First-principles data

According to PBEsol ΔSCF on HSE06 geometries, a Si atom (bonded to 5 O at 1.65 to 1.83 Å; 2.3 Å from the defect's centre; 1.1 Å into the amorphous SiO2 from the interface) at interstitial H (charge +1; 1.5 Å into the amorphous SiO2 from the interface) in a stack of layer of (001)-oriented m-HfO2 with an amorphous SiO2 underlayer (remark: atoms' shifts narrowly missed their lab check; one small model of the interface; the frozen core made Si's shifts 12% too large in test molecules) has an E_B(Si 2p, with defect) − E_B(Si 2p, same atom without defect) of 1.16 eV, an initial-state Si 2p binding energy shift relative to the same atom in the defect-free structure of 1.24 eV and a Si 2p chemical shift due to final-state effects, relative to the same atom in the defect-free system of -0.08 eV.